{"formula": "an extra Br atom in amorphous Ta2N", "case": "mean over cells, without zero-point energy", "xc": "PBEsol on rescaled r2SCAN geometries", "remark": "not checked against measurements; a cell of the glass isn't fully settled; the settled glass's own saddles weren't calculated, which makes the barrier unsure; an unconverged hop may be higher; for H in metallic glasses such barriers are mostly above the measured ones; a learned potential made the glass", "activation energy for permeation per atom relative to Br2 gas [eV]": 3.94}
{"formula": "single C atom inserted into amorphous Ti42C17N41", "case": "one simulation cell, top saddle of the lowest-energy percolating diffusion path, with C at 1.36 Å and Ti at 2.00, 2.01, 2.22 Å, ZPE neglected", "xc": "PBEsol on rescaled r2SCAN geometries", "remark": "not checked against measurements; the glass itself settled at a saddle, which makes this unsure; an unconverged hop may be higher; exchange with the host's own atoms wasn't searched, and may be easier; for H in metallic glasses such barriers are mostly above the measured ones; a learned potential made the glass", "activation energy for carbon permeation per atom, relative to diamond [eV]": 3.25}
{"formula": "an extra Cl atom in amorphous Ta50C25N25", "case": "in one cell, at the highest saddle of the easiest endless path, with nearby atoms Ta 2.34, Ta 2.35, Ta 2.35, N 2.57, Ta 2.57 Å away, without zero-point energy", "xc": "r²SCAN", "remark": "not checked against measurements; for H in metallic glasses such barriers are mostly above the measured ones; a learned potential made the glass", "activation energy for permeation per atom relative to Cl2 gas [eV]": 2.94}
{"formula": "an extra He atom in amorphous MoN", "case": "in one cell, at the highest saddle of the easiest endless path, with nearby atoms Mo 1.77, N 1.93, Mo 2.24 Å away, without zero-point energy", "xc": "r²SCAN", "remark": "not checked against measurements; for H in metallic glasses such barriers are mostly above the measured ones; a learned potential made the glass", "permeation activation energy per atom relative to He gas [eV]": 4.20, "diffusion activation energy [eV]": 3.09}
{"formula": "single O atom inserted into amorphous TiB2", "case": "one simulation cell, top saddle of the lowest-energy percolating diffusion path, with B at 1.36 Å and Ti at 1.90, 2.04, 2.40 Å, ZPE neglected", "xc": "PBEsol on rescaled r2SCAN geometries", "remark": "not checked against measurements; for H in metallic glasses such barriers are mostly above the measured ones; a learned potential made the glass", "activation energy Qp for permeation from gaseous triplet O2 on a per-atom basis [eV]": -0.72, "diffusion activation energy [eV]": 2.72}